Calculations on a neutral missing Li atom (8-fold site) in rhombohedral Li4RuH6 (space group R-3c) (44-atom cell, from the pure elements) with MACE-MPA-0 (machine-learned potential) yield a defect formation enthalpy ΔHf of 1.68 eV.
Calculations on a neutral missing Pt atom in trigonal Ca6RhPt (space group P-31c) (32-atom cell, from the pure elements) with r2SCAN yield a defect formation enthalpy ΔHf of 2.25 eV.
With r2SCAN, we obtain for a neutral missing As atom in tetragonal ordered AlAs0.25Sb0.75 (space group I-42m) (32-atom cell, from the pure elements) a defect formation enthalpy ΔHf of 4.30 eV.
With PBEsol, we obtain for neutral antisite S on the Ir sublattice in orthorhombic CuIrGeS4 (space group Imma) (28-atom cell, from the pure elements) a defect formation enthalpy ΔHf of 3.39 eV.
Calculations on neutral antisite Fe on the Ta sublattice (8-fold site) in tetragonal Ta3W2Fe (space group P4/mmm) (24-atom cell, from the pure elements) with PBEsol yield a defect formation enthalpy ΔHf of 1.38 eV.
With r2SCAN, we obtain for a neutral missing Ni atom (site 2 of 3) in orthorhombic Fe2CoNi5 (space group Pbam) (32-atom cell, from the pure elements) a defect formation enthalpy ΔHf of 2.03 eV.
Calculations on neutral antisite In on the Rh sublattice in rhombohedral SrRhZnIn (space group R3m) (32-atom cell, from the pure elements) with HSE06 (remark: doubtful: it includes the strain energy of another functional's geometry) yield a defect formation enthalpy ΔHf of 1.04 eV.
With rVV10, we obtain for a neutral missing S atom (site 7 of 8) in trigonal SnNb2MoS8 (space group P3m1) (36-atom cell, from the pure elements) a defect formation enthalpy ΔHf of 3.07 eV.
Calculations on a neutral missing Ir atom (site 2 of 3) in tetragonal ordered YIr2Ge0.5Si1.5 (space group P-4m2) (30-atom cell, from the pure elements) with r2SCAN+SOC yield a defect formation enthalpy ΔHf of 2.50 eV.
With PBEsol, we obtain for neutral antisite Sb on the Te sublattice (4-fold site) in a sheet of Sb2Te5 (35-atom cell, Sb-rich) a defect formation enthalpy ΔHf of 0.60 eV.
Calculations on a neutral missing P atom (site 5 of 5) in monoclinic In6P5As (space group Pm) (24-atom cell, from the pure elements) with SevenNet-0 (machine-learned potential) yield a defect formation enthalpy ΔHf of 1.77 eV.
Calculations on a neutral O vacancy (2-fold site) in PbTiO3 (space group P21/m) (30-atom cell, from the pure elements) with MACE-MPA-0 (machine-learned potential) yield a defect formation enthalpy ΔHf of 4.54 eV.